Calculated properties

Cs2AgMnCl6 [I4/mmm] by DFT-PBE -> cell volume per atom 30 Å^3/atom
NaGaTe2 [I-42d, tetragonal] by DFT-PBE -> total magnetic moment per atom 0.0 μ_B/atom
BaAu2Se2 [C2/c, monoclinic] by DFT-HSE06 -> calculated energy band gap 2.3 eV
NiBe5B [P4/mmm, tetragonal] by DFT-r2SCAN -> elastic shear modulus 134 GPa, Young modulus 312 GPa